{"compound": "ordered In0.5Al0.5S0.25Se0.75", "space_group": "Pm, monoclinic", "method": "PET-MAD-S 1.6+D3(BJ) (machine-learned potential)", "compression modulus [GPa]": 30}
{"compound": "Be26AsTe25", "space_group": "R3", "method": "HSE06+D3(BJ)", "calculated largest energy gap near the Fermi level [eV]": 2.374, "calculated highest occupied to lowest unoccupied eigenvalue gap [eV]": 0.000}
{"compound": "Sr3In11", "space_group": "C2/m, monoclinic", "system": "Ge-for-In substitution (GeIn) (10-fold site), 1 out of 22", "method": "r2SCAN meta-GGA", "near-Fermi-level density of states (DOS, window half-width ≈ 0.4 eV) [states/eV per atom]": 0.363}
{"compound": "GaAlPSb", "space_group": "P3m1", "system": "neutral Al-on-Ga antisite (site 3 of 3), 48-atom cell", "method": "r2SCAN meta-GGA", "average outward displacement of the defect's nearest neighbors [Å]": 0.006, "maximum change in position of a host atom [Å]": 0.021}
{"compound": "V2Se3", "space_group": "P-1, triclinic", "method": "PET-OMat-S (machine-learned potential)", "remark": "not the ground state; without LO-TO splitting", "ω_max(Γ) [1/cm]": 337}
{"compound": "ordered TiSnS0.5Se3.5", "space_group": "Cm, monoclinic", "method": "HISS", "calculated energy band gap [eV]": 0.00}
{"compound": "Sr2LuBiO6", "space_group": "C2/m, monoclinic", "system": "Hf-for-Lu substitution (HfLu), 1 out of 4", "method": "r2SCAN meta-GGA", "remark": "doubtful", "net magnetic moment of the simulation cell (spin only) [μB]": 0.335, "largest on-site spin moment [μB]": 0.030}
{"compound": "(11-20) AgAuPdSn surface", "space_group": "P3m1, trigonal", "system": "6.2 Å thick layer", "method": "HSE06 hybrid DFT", "calculated energy band gap [eV]": 0.00}
{"compound": "V6MoAl", "space_group": "Pm-3, cubic", "system": "neutral vacancy on the Al sublattice (v_Al), 32-site supercell, all Δμ = 0 relative to the elemental phases", "method": "PET-OMat-S (machine-learned potential)", "defect formation energy [eV]": 3.83}
{"compound": "(001) MgScPt surface", "space_group": "Pnma, orthorhombic", "system": "4.1 Å thick layer", "method": "r²SCAN+SOC", "specific surface energy [J m-2]": 1.12}
{"compound": "(10-10) Ti2PtAl3 surface", "space_group": "P63/mmc, hexagonal", "system": "4.5 Å thick layer", "method": "r2SCAN meta-GGA", "workfunction [eV]": 4.15}
{"compound": "Cd3S2Se", "space_group": "Immm, orthorhombic", "system": "neutral vacancy on the Cd sublattice (VCd) (site 1 of 2), 30-site supercell, all Δμ = 0 relative to the elemental phases", "method": "DFT (PBEsol)", "defect formation energy [eV]": 2.22}
{"compound": "ordered AlAs0.5Sb0.5", "space_group": "C2/m, monoclinic", "system": "Ge-for-Sb substitution (GeSb), 1 out of 18", "method": "PET-OMat-S (machine-learned potential)", "energy of substitution [eV]": 0.20}
{"compound": "(001) Y2Se3 surface", "space_group": "Fddd, orthorhombic", "system": "12.1 Å thick layer", "method": "r2SCAN meta-GGA", "specific surface energy [J m-2]": 0.52}
{"compound": "kyanite (Al2SiO5)", "space_group": "P-1", "system": "Cu substituting for Si (site 2 of 2), 1 in 8", "method": "HSE06 hybrid DFT", "calculated largest energy gap near the Fermi level [eV]": 5.176, "calculated highest occupied to lowest unoccupied eigenvalue gap [eV]": 1.838, "net magnetic moment of the simulation cell (spin only) [μB]": 3, "largest on-site spin moment [μB]": 1.120, "measured": "undoped Al2SiO5 (kyanite, P-1): band gap 9.4 eV (300 K, normal-incidence specular reflectance)"}
{"compound": "(010) ordered Cd0.25Zn0.75S0.75Te0.25 surface", "space_group": "Cm, monoclinic", "system": "7.9 Å thick layer", "method": "HSE06 hybrid DFT", "calculated min. direct gap [eV]": 2.914}
{"compound": "Nb2W5", "space_group": "R-3m", "system": "(0001) surface, 12.9 Å film", "method": "optB88-vdW", "remark": "doubtful: it includes the strain energy of another functional's geometry", "specific surface energy [J m-2]": 3.56}
{"compound": "Co3AgCu2", "space_group": "P3m1, trigonal", "method": "r2SCAN meta-GGA", "total magnetic moment per atom [μB/atom]": 0.93}
{"compound": "(010) InGa2N2As surface", "space_group": "Imm2, orthorhombic", "system": "7.3 Å thick layer", "method": "vdW-DF3-opt2", "near-Fermi-level density of states (DOS, window half-width ≈ 0.2 eV) [states/eV per atom]": 0.194}
{"compound": "P2Se", "space_group": "P21/m, monoclinic", "system": "Sb-for-Se substitution (SbSe), 1 out of 8", "method": "DFT-LDA", "remark": "doubtful: the moment doesn't fit the electron count, so bands are partly filled on this k-mesh", "net magnetic moment of the simulation cell (spin only) [μB]": 0.703, "largest on-site spin moment [μB]": 0.314}
{"compound": "Al4PAs3", "space_group": "P3m1", "system": "(11-20) surface, 4.0 Å film", "method": "HSE06 hybrid DFT", "specific surface energy [J m-2]": 0.65}
{"compound": "ordered In0.375Ga0.625P", "space_group": "Fmm2, orthorhombic", "system": "Zn-for-Ga substitution (ZnGa) (site 1 of 4), 1 out of 10", "method": "HSE06 hybrid DFT", "calculated largest energy gap near the Fermi level [eV]": 1.879, "calculated highest occupied to lowest unoccupied eigenvalue gap [eV]": 0.000}
{"compound": "(110) WTi3Mo2C6 surface", "space_group": "C2/m, monoclinic", "system": "8.6 Å thick layer", "method": "r²SCAN+SOC", "near-Fermi-level density of states (DOS, window half-width ≈ 0.2 eV) [states/eV per atom]": 0.402}
{"compound": "C54-TiSi2", "method": "HISS", "near-Fermi-level density of states (DOS, window half-width ≈ 0.4 eV) [states/eV per atom]": 0.255}
{"compound": "Cu2CdSiS4", "space_group": "Pmn21, orthorhombic", "system": "Sn-for-Cu substitution (SnCu), 1 out of 8", "method": "HSE06 hybrid DFT", "remark": "doubtful: the cells may be in different spin or electronic states, so their differences needn't come from the stated change", "calculated largest energy gap near the Fermi level [eV]": 1.681, "calculated highest occupied to lowest unoccupied eigenvalue gap [eV]": 0.000, "measured": "undoped Cu2CdSiS4 (orthorhombic, Pmn21): band gap 2.45 eV"}
{"compound": "MnReAu2Ga4", "space_group": "C2/m", "method": "HSE06 hybrid DFT", "calculated energy band gap [eV]": 0.00}
{"compound": "MnCo3Ga2", "space_group": "Cmmm, orthorhombic", "method": "HSE06 hybrid DFT", "remark": "doubtful: the cells may be in different spin or electronic states, so their differences needn't come from the stated change", "near-Fermi-level density of states (DOS, window half-width ≈ 0.4 eV) [states/eV per atom]": 0.231, "spin polarization near E_F [%]": 3.90}
{"compound": "(110) Nb8Au surface", "space_group": "I4/mmm, tetragonal", "system": "13.7 Å thick layer", "method": "r2SCAN meta-GGA", "specific surface energy [J m-2]": 2.65}
{"compound": "(001) CrB-type YSi surface", "system": "11.4 Å thick layer", "method": "r²SCAN+D3(BJ)-ATM", "near-Fermi-level density of states (DOS, window half-width ≈ 0.2 eV) [states/eV per atom]": 0.440}
{"compound": "VMo8", "space_group": "I4/mmm, tetragonal", "method": "SevenNet-0 (machine-learned potential)", "volume per atom [Å3/atom]": 15.6}
{"compound": "(100) TiAgIn surface", "space_group": "C2/m, monoclinic", "system": "14.3 Å thick layer", "method": "BEEF-vdW", "remark": "doubtful: it includes the strain energy of another functional's geometry", "specific surface energy [J m-2]": 1.16}
{"compound": "Co2PtNi", "space_group": "I4/mmm", "system": "neutral Ni-on-Pt antisite, 36-atom cell, from the pure elements", "method": "DFT (PBEsol)", "defect formation energy [eV]": 0.36}